First-principles data

Ti_Si in zircon-type HfSiO₄ was studied in HSE06 hybrid DFT, where its shortest Ti–O separation, defect charge -2 equals 1.91 angstrom and its off-centre displacement of the Ti atom at charge -2 equals 0.02 angstrom.
Within HSE06 hybrid DFT, Ti_In in c-In₂O₃ (on the 24d site with 6 O neighbours at a mean 2.19 Å) (remark: this charge state isn't settled) is found to have a shortest Ti–O separation, defect charge +1 of 1.94 angstrom and an off-centre displacement of the Ti atom at charge +1 of 0.02 angstrom.
Within r2SCAN meta-GGA, interstitial Ti in ZrO2 in Pca21 is found to have a shortest Ti–O separation, defect charge +4 of 1.89 angstrom, a shortest Ti–O separation, defect charge +3 of 1.92 angstrom, a shortest Ti–O separation, defect charge +2 of 1.94 angstrom, a shortest Ti–O separation, defect charge +1 of 1.96 angstrom and a shortest Ti–O separation, defect charge 0 of 2.03 angstrom.
Ti_Sn in rutile SnO₂ was studied in DD-RSH-CAM, where its shortest Ti–O separation, defect charge +2 equals 1.83 angstrom, its off-centre displacement of the Ti atom at charge +2 equals 0.32 angstrom, its shortest Ti–O separation, defect charge +1 equals 1.83 angstrom, its off-centre displacement of the Ti atom at charge +1 equals 0.20 angstrom, its shortest Ti–O separation, defect charge 0 equals 1.98 angstrom and its off-centre displacement of the Ti atom at charge 0 equals 0.00 angstrom.
Within HSE06 hybrid DFT, Ti on Cu's site in Cu2O in Pn-3m is found to have a shortest Ti–O separation, defect charge +2 of 1.86 angstrom, an off-centre displacement of the Ti atom at charge +2 of 1.05 angstrom, a shortest Ti–O separation, defect charge +1 of 1.89 angstrom and an off-centre displacement of the Ti atom at charge +1 of 0.04 angstrom.
Within r2SCAN meta-GGA, Ti_La in hexagonal La₂O₃ in P3̄m1 is found to have a shortest Ti–O separation, defect charge +1 of 1.84 angstrom, an off-centre displacement of the Ti atom at charge +1 of 0.74 angstrom, a shortest Ti–O separation, defect charge 0 of 1.90 angstrom, an off-centre displacement of the Ti atom at charge 0 of 0.62 angstrom, a shortest Ti–O separation, defect charge -2 of 1.95 angstrom and an off-centre displacement of the Ti atom at charge -2 of 0.91 angstrom.
Within HSE06 hybrid DFT, Ti on Zn's site in wurtzite ZnO in P63mc is found to have a shortest Ti–O separation, defect charge +2 of 1.82 angstrom and an off-centre displacement of the Ti atom at charge +2 of 0.01 angstrom.